{"formula": "ordered Hf0.5Zr0.5O2", "sg": "Pc", "case": "Rh_Hf defect, total spin moment of 1 μB in the 0 charge state and 0 μB in the -1 charge state", "xc": "DFT-r2SCAN", "remark": "such barriers missed their lab check, and real ones can be far lower", "electron capture barrier Eb (classical, CCD, initial charge state q = 0) [eV]": 1.50, "non-radiative electron-capture barrier by Marcus theory, starting from charge state 0 [eV]": 1.53}
{"formula": "GaAs", "case": "Mo_Ga defect, total spin moment of 1 μB in the 0 charge state and 0 μB in the -1 charge state", "xc": "DD-r2SCAN", "remark": "the spin is unsure; such barriers missed their lab check, and real ones can be far lower", "electron capture barrier Eb (classical, CCD, initial charge state q = 0) [eV]": 0.00, "non-radiative electron-capture barrier by Marcus theory, starting from charge state 0 [eV]": 0.00}
{"formula": "GaN", "case": "(N_i–As_N) defect complex, total spin moment of 0 μB in the +3 charge state and 1 μB in the +2 charge state", "xc": "DD-r2SCAN", "remark": "it has rearranged away from the named sites; one charge is never the lowest (negative U); one vibration describes it poorly; such barriers missed their lab check, and real ones can be far lower", "classical thermal barrier for hole capture from the 1D configuration-coordinate model, starting charge state +2 [eV]": 0.00}
{"formula": "monoclinic HfO2", "sg": "P2_1/c", "case": "(Li_i–Sr_Hf) defect complex, total spin moment of 0 μB in the +1 charge state and 1 μB in the 0 charge state", "xc": "HISS", "remark": "one charge is never the lowest (negative U); the carrier changes its orbital on the way; one vibration describes it poorly; the host also self-traps holes; such barriers missed their lab check, and real ones can be far lower", "classical thermal barrier for hole capture from the 1D configuration-coordinate model, starting charge state 0 [eV]": 1.27}
{"formula": "β-Si3N4", "case": "(H_i–Si_N) defect complex, N site with Si coordination number 3 and average bond distance 1.74 Å, supercell moment 1 μB for charge +1, 0 μB for charge 0", "xc": "DD-r2SCAN", "remark": "one charge is never the lowest (negative U); from an extrapolated curve; such barriers missed their lab check, and real ones can be far lower", "classical thermal barrier for hole capture from the 1D configuration-coordinate model, starting charge state 0 [eV]": 0.15}
{"formula": "ZnO", "case": "(V_O–Ag_Zn) defect complex, total spin moment of 0 μB in the +1 charge state and 1 μB in the 0 charge state", "xc": "DFT-HSE06", "remark": "one charge is never the lowest (negative U); from an extrapolated curve; such barriers missed their lab check, and real ones can be far lower", "electron capture barrier Eb (classical, CCD, initial charge state q = +1) [eV]": 0.01, "non-radiative electron-capture barrier by Marcus theory, starting from charge state +1 [eV]": 0.01, "Eb (Marcus), hole capture, q = 0 [eV]": 0.09}
{"formula": "β-Ga2O3", "sg": "C2/m", "case": "S on O's site next to a vacancy of Ga, on the Ga site with 4 O neighbours at a mean 1.84 Å and the O site with 3 Ga neighbours at a mean 1.87 Å, net spin 1 μB at charge 0 and 0 μB at charge -1", "xc": "HISS", "remark": "the same atoms are lower as another defect; such barriers missed their lab check, and real ones can be far lower", "electron capture barrier Eb (classical, CCD, initial charge state q = 0) [eV]": 0.03, "non-radiative electron-capture barrier by Marcus theory, starting from charge state 0 [eV]": 0.04}
{"formula": "GaP", "case": "Zr_Ga defect, total spin moment of 1 μB in the 0 charge state and 2 μB in the -1 charge state", "xc": "DFT-HSE06", "remark": "such barriers missed their lab check, and real ones can be far lower", "electron capture barrier Eb (classical, CCD, initial charge state q = 0) [eV]": 0.15, "non-radiative electron-capture barrier by Marcus theory, starting from charge state 0 [eV]": 0.15}
{"formula": "MgO", "case": "Os_Mg defect, total spin moment of 1 μB in the +1 charge state and 0 μB in the 0 charge state", "xc": "DFT-HSE06", "remark": "the carrier changes its orbital on the way; from an extrapolated curve; such barriers missed their lab check, and real ones can be far lower", "classical thermal barrier for hole capture from the 1D configuration-coordinate model, starting charge state 0 [eV]": 1.13}
{"formula": "bixbyite In2O3", "case": "Ru_In defect, In site with O coordination number 6 and average bond distance 2.18 Å, supercell moment 2 μB for charge +1, 1 μB for charge 0", "xc": "DFT-HSE06", "remark": "the carrier changes its orbital on the way; a real capture probably passes through an excited state; such barriers missed their lab check, and real ones can be far lower", "electron capture barrier Eb (classical, CCD, initial charge state q = +1) [eV]": 0.12, "non-radiative electron-capture barrier by Marcus theory, starting from charge state +1 [eV]": 0.12}
{"formula": "monoclinic ZrO2", "sg": "P2_1/c", "case": "Au_Zr defect, total spin moment of 1 μB in the -4 charge state and 0 μB in the -5 charge state", "xc": "HISS", "remark": "it has rearranged away from the named sites; one charge is never the lowest (negative U); an unsure charge correction; such barriers missed their lab check, and real ones can be far lower", "electron capture barrier Eb (classical, CCD, initial charge state q = -4) [eV]": 0.00, "non-radiative electron-capture barrier by Marcus theory, starting from charge state -4 [eV]": 0.00}
{"formula": "alpha-quartz SiO2", "sg": "P3_221", "case": "(Li_i–Zr_Si) defect complex, total spin moment of 0 μB in the +1 charge state and 1 μB in the 0 charge state", "xc": "DFT-HSE06", "remark": "from an extrapolated curve; such barriers missed their lab check, and real ones can be far lower", "electron capture barrier Eb (classical, CCD, initial charge state q = +1) [eV]": 0.05}
{"formula": "rutile (TiO2)", "case": "Ir_Ti defect, total spin moment of 3 μB in the +2 charge state and 2 μB in the +1 charge state", "xc": "DFT-HSE06", "remark": "depends on the cell's size; from an extrapolated curve; such barriers missed their lab check, and real ones can be far lower", "electron capture barrier Eb (classical, CCD, initial charge state q = +2) [eV]": 0.70}
{"formula": "AlN", "case": "Co_Al defect, total spin moment of 3 μB in the -1 charge state and 2 μB in the -2 charge state", "xc": "DFT-HSE06", "remark": "such barriers missed their lab check, and real ones can be far lower", "electron capture barrier Eb (classical, CCD, initial charge state q = -1) [eV]": 0.13, "non-radiative electron-capture barrier by Marcus theory, starting from charge state -1 [eV]": 0.13}
{"formula": "4H-SiC", "sg": "P6_3mc", "case": "(C_i–C_i) defect complex, total spin moment of 0 μB in the +2 charge state and 1 μB in the +1 charge state", "xc": "DFT-r2SCAN", "remark": "such barriers missed their lab check, and real ones can be far lower", "classical thermal barrier for hole capture from the 1D configuration-coordinate model, starting charge state +1 [eV]": 0.08, "Eb (Marcus), hole capture, q = +1 [eV]": 0.08}
{"formula": "rutile SnO2", "sg": "P4_2/mnm", "case": "S_O defect, μ_tot(q = +2) = 0 μB, μ_tot(q = +1) = 1 μB, q = +2 in a metastable atomic configuration", "xc": "DD-r2SCAN", "remark": "one charge is never the lowest (negative U); a lower electronic state was found; one vibration describes it poorly; such barriers missed their lab check, and real ones can be far lower", "classical thermal barrier for hole capture from the 1D configuration-coordinate model, starting charge state +1 [eV]": 0.44}